Calculated properties

- YLuSi2O7 (C2), biaxial ε∥ = -0.75%, (001) plane: PBE d_max from Si to its first coordination shell 1.648 Å, lattice strain perpendicular to the (001) planes 0.817 %
- BaNaAgSnSe4 (C2), P = 1 GPa: r²SCAN+D3(BJ) (remark: without LO-TO splitting) highest phonon wavenumber at q = 0 (without LO–TO splitting) 244 1/cm